First-principles data

Task: estimate the CCSD(T)//ωB97X-D3(BJ) result for gaseous WCp (name: (cyclopentadienyl)tungsten) (remark: not checked against measurements; a ground state's spin is unsure).
Answer: anion VDE 0.99 eV

Task: estimate the harmonic transition-state theory on RPBE//rev-vdW-DF2 result for the elementary step SiICH₃* → SiCH₃* + I* on Si-terminated MoSi₂(101̄1) (hexagonal phase) (remark: the surface itself rearranges).
Answer: base-10 logarithm of the per-site reverse rate constant in s⁻¹ at 300 °C and unit coverages 5.7

Task: estimate the r²SCAN+rVV10 result for wurtzite-type Al₀.₇₅Sc₀.₂₅N with indium substituted on 16.7% of the cation sites (stress-free, Al₂₈Sc₁₂In₈N₄₈ SQS supercell, one configuration).
Answer: mean Born effective charge of aluminum at right angles to the c axis 2.63 e, average Born effective charge of Al along the c axis 2.72 e, mean Born effective charge of indium at right angles to the c axis 2.72 e, average Born effective charge of In along the c axis 2.91 e, mean Born effective charge of scandium at right angles to the c axis 2.99 e and average Born effective charge of Sc along the c axis 3.27 e

Task: estimate the scalar-relativistic r²SCAN result for an isolated pair of neutral Fe and In atoms (lowest electronic state found, relative to the separate atoms) (remark: not checked against measurements).
Answer: E_int at R = 0.7 Å 600.6 eV, E_int at R = 0.8 Å 363.3 eV, E_int at R = 0.9 Å 231.6 eV, E_int at R = 1 Å 150.2 eV, E_int at R = 1.1 Å 98.45 eV and E_int at R = 1.2 Å 64.24 eV

Q: What does r²SCAN-D4/SMD//B3LYP-D4 give for the aqueous-phase reaction between H₂O and SiCl(OSiH₃)₃ forming HCl and Si(OH)(OSiH₃)₃ (1 mol dm⁻³ in pure water, undissociated forms, no explicit solvent) (remark: checked against only a few measurements)?
A: The free energy of reaction ΔGr (T = 25 °C) is -9.9 kJ mol⁻¹.

Task: estimate the ωB97M-V/SMD//B3LYP-D4 result for the third intermediate in the aqueous cleavage of the Si-N bond of Si(NHSiH3)(OSiH3)(OH)-NHSiH3 (a cluster model of silicon oxynitride) by acid hydrolysis with H3O⁺ (3 further explicit waters, etchant at 1 mol/L, associative path; at this point: adduct).
Answer: Si-N Wiberg bond order (bond to the leaving group) 0.43, IAO net charge q(Si) of the central atom 1.83 e and IAO charge on the leaving N -0.92 e

Q: What does r²SCAN+rVV10 give for the reaction C4H12NOSi* + H2O → C4H13NOSi + OH* at a full inhibitor layer of bis(dimethylamino)dimethylsilane (bound by SiMe2(NMe2)2 + H* → SiC4H12N* + C2H7N; 2.0 per nm²) on OH-terminated amorphous TiO₂ (4.1 OH nm⁻²) (surface cell area 1.46 nm²) (remark: one patch of a glass that a learned potential made)?
A: The product-state length of the newly formed H–O bond is 0.97 Å and the product-state length of the newly formed O–Ti bond is 1.82 Å.

Q: What does optB88-vdW//rev-vdW-DF2 give for the reaction Ta(N(CH3)2)5(NH2)* → Ta(N(CH3)2)5* + NH2* on N-terminated ε-TaN(10-11) (remark: the same calculation in rev-vdW-DF2 missed its lab check)?
A: The activation energy (Ea) relative to the adsorbed reactant state is 0.75 eV.

Task: estimate the HSE06 on r²SCAN+rVV10 geometries result for wurtzite-type GaN with erbium substituted on 50% of the cation sites (stress-free, Ga₂₄Er₂₄N₄₈ SQS supercell, one configuration) (remark: this method missed its lab check; 4f levels left out).
Answer: calculated band gap Eg (counting any defect levels) 2.97 eV

Q: What does r²SCAN+rVV10 give for ferroelectric orthorhombic (Pca2_1) ZrO₂ with 3.12% uncompensated oxygen vacancies (per O site) (supercell of Zr₃₂O₆₂, σij = 0 for all components) (remark: not checked against measurements)?
A: The average low-frequency dielectric constant at constant strain is 25.0, the average high-frequency dielectric constant ε∞ is 5.51, the κ along the long axis a (static, fixed strain) is 21.8, the clamped static relative permittivity along b is 26.7 and the clamped static relative permittivity along the polar axis c is 26.5.

Task: estimate the r²SCAN-D4/SMD//B3LYP-D4 result for the cleavage of the Si–O bond in the Sn silicate model cluster Si(OH)₃-OSn(OH)₃ by aqueous HF₂⁻ (plus 3 explicit H2O, etchant conc. 1 M, proceeding associatively) (remark: this method missed its lab check; in ωB97M-V/SMD it lies below a neighboring minimum, so is no barrier from that side; includes the metal's uptake of water; the metal may hold too few waters; forms with a further bridge, which can be much lower, were left out).
Answer: Gibbs free energy of the second transition state (H transfer) relative to the separated reactants at 25 °C -39.0 kJ mol⁻¹

Q: What does r2SCAN give for B at an interstitial site in cubic STO (No. 221)?
A: The nearest-neighbour B–O distance, charge state +3 is 1.37 Å.